Simulation summary

Mg-Rh-Cd compound MgRhCd (Cmcm) / LDA / volume: 15.8 Å3/atom
SrHf7O15 (P-1) / HSE06 / calculated E$_g$: 5.89 eV
BaCe(O$_2$)$_3$ (Pm-3) / r2SCAN / shear elastic modulus: 75 GPa / elastic modulus (E): 185 GPa
WPN (P6$_3$mc) / HSE06 / calculated minimum direct band gap: 1.80 eV / calculated E$_g$^SOC: 1.28 eV / density: 10.42 g/cm^3 / formation energy ΔE$_{cp}$ relative to the most competing phases: 14 meV/atom
PaSiSe (Immm) / r2SCAN / formation energy per atom: -0.80 eV/atom
GaAl4Cr2V5O18 (P-1) / r²SCANh / volume: 9.4 Å3/atom
platinum gold silicide Pt$_3$AuSi (P4/nmm), (113) surface plane / r2SCAN / workfunction: 5.37 eV
Sr$_3$SnSeS$_3$ (Cm) / HSE06 / calculated E$_g$: 1.28 eV
AlTi$_4$Ge$_2$AsO$_{16}$ (Pmma) / r²SCAN+rVV10 / density: 4.92 g/cm^3 / formation energy ΔE$_{cp}$ relative to the most competing phases: 32 meV/atom / cohesive energy: 6.03 eV/atom
half-Heusler TaFeSb (F-43m) / r2SCAN / formation energy per atom: -0.19 eV/atom
Th2ZrO6 (P-3m1) / HSE06 / calculated E$_g$: 5.51 eV
Be4Se3S (P-43m), (331) surface / r2SCAN / specific surface energy: 0.81 J m-2
lithium aluminum tungsten nitride LiAlW$_2$N$_4$ (Pnnm), (100) surface plane / r2SCAN / specific surface energy: 2.36 J m-2
barium tin arsenide BaSnAs$_2$ (I4/mcm) / r²SCAN, harmonic / lowest Γ-point optical phonon frequency (r2SCAN, negative if imaginary): 53 1/cm / ω$_{max}$(Γ) (r2SCAN, no LO-TO splitting): 218 1/cm / lowest phonon frequency at cell-doubling wave vectors from r2SCAN (negative values denote imaginary modes): 36 1/cm / r2SCAN most negative phonon frequency (0 if no imaginary modes): 0 1/cm / max. phonon freq. (r2SCAN): 218 1/cm / mode-averaged phonon frequency ω$_{avg}$ from the r2SCAN meta-GGA: 122 1/cm
SrLa3Sc2Mg2Ge4H3 (P4/nmm) / r2SCAN / density: 4.97 g/cm^3 / formation energy ΔE$_{cp}$ relative to the most competing phases: 34 meV/atom / cohesive energy: 3.95 eV/atom / total DOS at the Fermi energy: 0.16 per eV per atom
Fe-Ni-Pt compound Fe$_4$Ni$_3$Pt$_2$ (I4/mmm) / r2SCAN / incompressibility: 205 GPa